Computed values

Calculations on trigonal Ba3SSe2 in P-3m1 (under biaxial strain of -1% in the (11-20) plane) with MACE-MPA-0 (machine-learned potential) yield an atomic volume of 35.5 A^3/atom.